{"compound": "Nb2PtNi", "space_group": "No. 139", "method": "HSE06", "volume per atom [Å³/atom]": 15.0}
{"compound": "Ca2CdTe3", "space_group": "No. 164", "method": "PBEsol", "volume per atom [Å³/atom]": 29.9}
{"compound": "Sc4IrAg3", "space_group": "No. 123", "method": "PBEsol", "volume per atom [Å³/atom]": 18.5}
{"compound": "Tl2AlGaS4", "space_group": "No. 121", "method": "rMS-RPBEl", "volume per atom [Å³/atom]": 26.4}
{"compound": "Be8Se7O", "space_group": "No. 156", "method": "r2SCAN", "volume per atom [Å³/atom]": 15.7}
{"compound": "Nb5Fe", "space_group": "P4/mmm", "method": "PBEsol", "volume per atom [Å³/atom]": 16.3}
{"compound": "CsRbHCl", "space_group": "No. 160", "method": "r²SCAN+D3(BJ)-ATM", "volume per atom [Å³/atom]": 34.0}
{"compound": "MoNiAs", "space_group": "No. 189", "method": "PBEsol", "volume per atom [Å³/atom]": 13.2}
{"compound": "ZrIrAuIn", "space_group": "No. 216", "method": "PBEsol", "volume per atom [Å³/atom]": 18.0}
{"compound": "Zr6InGa", "space_group": "No. 200", "method": "rSCAN", "volume per atom [Å³/atom]": 21.6}
{"compound": "Sc4NiIr3", "space_group": "I4/mmm", "method": "PBEsol", "volume per atom [Å³/atom]": 16.0}
{"compound": "SrCaAg2Cu2Si4", "space_group": "No. 21", "method": "PBEsol", "volume per atom [Å³/atom]": 17.7}
{"compound": "Ca2LaTaO6", "space_group": "R-3", "system": "-1.6% biaxial strain in the (0001) plane", "method": "PBEsol", "volume per atom [Å³/atom]": 14.0}
{"compound": "CaLaCu2As2", "space_group": "No. 164", "method": "r²SCAN+SOC", "volume per atom [Å³/atom]": 20.7}
{"compound": "V5Sn", "space_group": "No. 65", "method": "PET-OMat-S (machine-learned potential)", "volume per atom [Å³/atom]": 14.7}
{"compound": "BaSrZn2SiGe", "space_group": "No. 156", "method": "r2SCAN", "volume per atom [Å³/atom]": 25.7}
{"compound": "In2Ga4PAs5", "space_group": "No. 25", "system": "-2.4% [001] uniaxial strain", "method": "LDA", "volume per atom [Å³/atom]": 23.3}
{"compound": "YScPt2Sb2", "space_group": "No. 115", "method": "PBEsol", "volume per atom [Å³/atom]": 22.1}
{"compound": "Ti2TaNbCu8", "space_group": "No. 12", "system": "+2% isotropic strain within the (010) plane", "method": "PET-OMAD-S (machine-learned potential)", "volume per atom [Å³/atom]": 13.4}
{"compound": "zirconium ditelluride (ZrTe2)", "space_group": "No. 166", "method": "r²SCAN+D3(BJ)+SOC", "volume per atom [Å³/atom]": 31.8}
{"compound": "RbIF", "space_group": "I4/mmm", "method": "PET-MAD-S 1.6 (machine-learned potential)", "volume per atom [Å³/atom]": 30.3}
{"compound": "Ga2Te2S3", "space_group": "No. 12", "method": "LDA", "volume per atom [Å³/atom]": 23.8}
{"compound": "GeSiC", "space_group": "No. 44", "system": "-1.5% [100] uniaxial strain", "method": "HSE06", "volume per atom [Å³/atom]": 14.0}
{"compound": "eta-Ti3N2", "space_group": "R-3m", "system": "at 5 GPa", "method": "LDA", "volume per atom [Å³/atom]": 10.5}
{"compound": "Ga2Al4PNAs4", "space_group": "Cm", "method": "PET-MAD-S 1.6 (machine-learned potential)", "volume per atom [Å³/atom]": 20.0}
{"compound": "HgZn3S2Se2", "space_group": "Cmm2", "method": "MACE-MPA-0 (machine-learned potential)", "volume per atom [Å³/atom]": 23.5}
{"compound": "NbPt", "space_group": "Pmma", "system": "+1.6% uniaxial strain along [001]", "method": "optB86b-vdW", "volume per atom [Å³/atom]": 16.3}
{"compound": "CdZnS2", "space_group": "P-4m2", "method": "PBEsol", "volume per atom [Å³/atom]": 21.9}
{"compound": "BeHgZnTe3", "space_group": "Imm2", "method": "r2SCAN", "volume per atom [Å³/atom]": 28.6}
{"compound": "Ba2ZrNbO6", "space_group": "No. 225", "method": "LDA", "volume per atom [Å³/atom]": 13.9}
{"compound": "GdScO2", "space_group": "No. 166", "system": "under an applied pressure of 4 GPa", "method": "SCAN+rVV10", "volume per atom [Å³/atom]": 16.6}
{"compound": "Ti5NbC3", "space_group": "No. 157", "method": "SevenNet-0 (machine-learned potential)", "volume per atom [Å³/atom]": 13.4}